Calculated properties

Within r²SCAN, HfRhIrIn (space group I-4m2, no. 119) is found to have an electric field gradient V<sub>zz</sub> at Ir of 5.18 ×10²¹ V/m², an EFG asymmetry (Ir) of 0.00, a size of the Ir NMR quadrupolar coupling C<sub>Q</sub> of 102 MHz and an Ir NQR frequency ν<sub>NQR</sub> (highest line) of 51.1 MHz.

MnPtGe (space group Pnma, no. 62) was studied in r²SCAN, where its electric field gradient V<sub>zz</sub> at Pt equals 13.7 ×10²¹ V/m² and its EFG asymmetry (Pt) equals 0.16.

Y<sub>3</sub>NiTe (space group C2/m, no. 12) was studied in r2SCAN+rVV10, where its electric field gradient V<sub>zz</sub> at Ni equals -7.39 ×10²¹ V/m², its EFG asymmetry (Ni) equals 0.27, its size of the Ni NMR quadrupolar coupling C<sub>Q</sub> equals 28.9 MHz, its Ni NQR frequency ν<sub>NQR</sub> (highest line) equals 14.7 MHz, its electric field gradient V<sub>zz</sub> at Te equals -5.33 ×10²¹ V/m² and its EFG asymmetry (Te) equals 0.95.

IrPdPt (space group P3m1, no. 156) was studied in r²SCAN, where its electric field gradient V<sub>zz</sub> at Ir equals 3.60 ×10²¹ V/m², its EFG asymmetry (Ir) equals 0.00, its size of the Ir NMR quadrupolar coupling C<sub>Q</sub> equals 71.0 MHz and its Ir NQR frequency ν<sub>NQR</sub> (highest line) equals 35.5 MHz.

HfRhPt2 (space group P4/mmm) was studied in r²SCAN, where its electric field gradient V<sub>zz</sub> at Hf equals -1.01 ×10²¹ V/m², its size of the Hf NMR quadrupolar coupling C<sub>Q</sub> equals 82.2 MHz and its Hf NQR frequency ν<sub>NQR</sub> (highest line) equals 17.6 MHz.

Ba<sub>2</sub>Ir<sub>2</sub>Ge<sub>2</sub>B (space group C2/m, no. 12) was studied in r²SCAN, where its electric field gradient V<sub>zz</sub> at Ir equals 8.08 ×10²¹ V/m² and its EFG asymmetry (Ir) equals 0.14.

YPdPtIn (space group P-3m1) was studied in r²SCAN, where its electric field gradient V<sub>zz</sub> at Pt equals -9.17 ×10²¹ V/m² and its EFG asymmetry (Pt) equals 0.00.

Sc<sub>3</sub>RuPt<sub>2</sub>Ge<sub>3</sub> (space group Amm2, no. 38) was studied in r²SCAN, where its electric field gradient V<sub>zz</sub> at Ru equals -1.10 ×10²¹ V/m², its size of the Ru NMR quadrupolar coupling C<sub>Q</sub> equals 12.2 MHz, its Ru NQR frequency ν<sub>NQR</sub> (highest line) equals 3.36 MHz, its electric field gradient V<sub>zz</sub> at Pt equals -7.65 ×10²¹ V/m² and its EFG asymmetry (Pt) equals 0.29.